First-principles data

With DFT (r2SCAN), we obtain for Li4MgAu2Sn (P-4m2) a mean atomic volume of 16.7 Å³/atom.